DFT results

Q: What does r2SCAN give for monoclinic Pb$_3$Zr$_2$TiO$_9$ (lead zirconium titanium oxide) (space group Cm)?
A: The vibrational frequency with the highest IR intensity is 510 cm-1, the I$_{IR}$ of the strongest band is 2768 km/mol, the summed IR intensity ΣI_IR is 21572 km/mol and the highest infrared-active longitudinal optical mode frequency is 735 cm-1.

Q: What does r2SCAN give for hexagonal BaZn(CO$_3$)F$_2$ (space group P6$_3$/m)?
A: The Frohlich constant for electrons is 3.60, the E$_b$ (electron polaron) is 162 meV, the conduction-band polaron mass is 1.2 m₀ and the average LO phonon energy is 43 meV.

Q: What does r2SCAN give for rhombohedral HfH$_2$Te (space group R3m)?
A: The c$_v$ at 298 K is 0.198 J g⁻¹ K⁻¹.

Q: What does r2SCAN give for beta-KSiH3 (space group Pnma)?
A: The frequency of the highest phonon mode is 2000 cm-1, the ⟨ω$_{ph}$⟩ is 710 cm-1, the Debye temperature from the first moment of the phonon density of states is 1363 K, the widest gap in the phonon density of states is 856 cm-1, the zero-point vibrational energy (ZPVE) is 132.1 meV per atom and the c$_v$ at 298 K is 1.02 J g⁻¹ K⁻¹.

Q: What does r2SCAN give for orthorhombic BiCu$_2$O$_2$(PO$_4$) (space group Pnma) (temp. 600 K)?
A: The phonon frequency below which 50% of the heat is carried is 64 cm-1 and the phonon frequency below which 90% of the heat is carried is 452 cm-1.

Q: What does r2SCAN give for tetragonal HgAu$_2$F$_8$ (mercury gold fluoride) (space group P4/mcc) (temp. 300 K)?
A: The lattice thermal conductivity along the a axis within a single 100 nm grain is 0.79 W m-1 K-1, the lattice thermal conductivity κ$_L$ of an individual 100 nm crystallite along the b axis is 0.79 W m-1 K-1 and the intragrain lattice thermal conductivity along c for a grain size of 100 nm is 1.1 W m-1 K-1.

Q: What does HSE06 + spin-orbit coupling give for holes in Ba2PtHfO6 (space group Fm-3m)?
A: The 600 K Seebeck coefficient when doped to 1e+18 carriers per cubic centimeter is 778 μV K⁻¹, the 600 K Seebeck coefficient when doped to 1e+19 carriers per cubic centimeter is 580 μV K⁻¹, the 600 K Seebeck coefficient when doped to 1e+20 carriers per cubic centimeter is 382 μV K⁻¹ and the 600 K Seebeck coefficient when doped to 1e+21 carriers per cubic centimeter is 189 μV K⁻¹.

Task: estimate the r2SCAN + spin-orbit coupling result for electrons in La3Ga5ZrO14 (space group P321).
Answer: 300 K Seebeck coefficient when doped to 1e+18 carriers per cubic centimeter -396 μV K⁻¹, 300 K Seebeck coefficient when doped to 1e+19 carriers per cubic centimeter -206 μV K⁻¹ and 300 K Seebeck coefficient when doped to 1e+20 carriers per cubic centimeter -66 μV K⁻¹

Task: estimate the r2SCAN result for half-Heusler ZrPtSn.
Answer: average vibrational frequency of the zirconium atoms 184 cm-1, average vibrational frequency of the platinum atoms 120 cm-1 and average vibrational frequency of the tin atoms 147 cm-1

Q: What does r2SCAN+U give for TlCoF3 (space group Pm-3m) (remark: without LO-TO splitting)?
A: The top zone-centre optical mode is 378 cm-1.

Task: estimate the r2SCAN + spin-orbit coupling result for electrons in Sr(H2PO2)2 (space group C2/c).
Answer: peak relaxation-time-normalized power factor at room temperature 11 ×10¹⁰ W/(m K² s), peak relaxation-time-normalized power factor at 600 K 24 ×10¹⁰ W/(m K² s) and peak relaxation-time-normalized power factor at 900 K 29 ×10¹⁰ W/(m K² s)

Task: estimate the r2SCAN result for tetragonal Ba$_2$CuWO$_6$ (barium copper tungsten oxide) (space group I4/mmm).
Answer: frequency of the highest phonon mode 819 cm-1, ⟨ω$_{ph}$⟩ 302 cm-1, Debye temperature from the first moment of the phonon density of states 579 K, widest gap in the phonon density of states 60 cm-1, zero-point vibrational energy (ZPVE) 56.1 meV per atom and c$_v$ at 298 K 0.328 J g⁻¹ K⁻¹

Q: What does HSE06 + spin-orbit coupling give for electrons as charge carriers in monoclinic CaBi$_4$S$_7$ (calcium bismuth sulfide) (space group Cm)?
A: The peak relaxation-time-normalized power factor at room temperature is 3.5 ×10¹⁰ W/(m K² s), the peak relaxation-time-normalized power factor at 600 K is 7.7 ×10¹⁰ W/(m K² s) and the peak relaxation-time-normalized power factor at 900 K is 11 ×10¹⁰ W/(m K² s).

Q: What does r2SCAN give for tetragonal Sr$_4$Cu$_2$WMoO$_{12}$ (space group P4/m)?
A: The mean Sr on-site force constant is 95 N/m, the mean Cu on-site force constant is 191 N/m, the mean W on-site force constant is 606 N/m, the mean Mo on-site force constant is 531 N/m and the mean O on-site force constant is 192 N/m.

Q: What does HSE06 + spin-orbit coupling give for holes in BaYAgSe3 (space group Cmcm)?
A: The 300 K Seebeck coefficient when doped to 1e+18 carriers per cubic centimeter is 417 μV K⁻¹, the 300 K Seebeck coefficient when doped to 1e+19 carriers per cubic centimeter is 231 μV K⁻¹, the 300 K Seebeck coefficient when doped to 1e+20 carriers per cubic centimeter is 106 μV K⁻¹ and the 300 K Seebeck coefficient when doped to 1e+21 carriers per cubic centimeter is 32 μV K⁻¹.

Q: What does r2SCAN + spin-orbit coupling give for Zn2Sn2SbAs3 (space group C2) (remark: The undoped crystal's own electrons and holes change the coefficient by 10 μV/K or more up to 10¹⁸ per cm³ at 300 K, up to 10¹⁹ at 600 K and up to 10¹⁹ at 900 K, and the second set's often at heavier doping and lower temperature too. Those values, of which some even have their sign reversed, hang on the gap, and on giving electrons and holes the same relaxation time. r2SCAN usually makes a gap too narrow. HSE06 gives these bands a gap of 0.46 eV)?
A: The undoped Seebeck coefficient α at room temperature (scattering rate ∝ DOS) is -147 μV K⁻¹, the undoped Seebeck coefficient α at 600 K (scattering rate ∝ DOS) is -73 μV K⁻¹ and the undoped Seebeck coefficient α at 900 K (scattering rate ∝ DOS) is -54 μV K⁻¹.